Calculated properties

When a surface Zr atom (bonded to 7 O; 1.6 Å below the adsorbate-free surface's top heavy atom) beside reacted H2S (split into SH (on Zr) and H (on O)) on hydroxylated (1̄11) surface of monoclinic ZrO₂ with 4.5 bridging OH groups per nm² (adsorbed at an areal density of 0.75/nm²) is calculated with HSE06 ΔSCF on r2SCAN+rVV10 geometries (remark: its lab check passed, but had no case like this; other products may be lower; less sure for a transition metal in a compound), the XPS chemical shift of Zr 3d5/2 from the substrate component is -0.22 eV.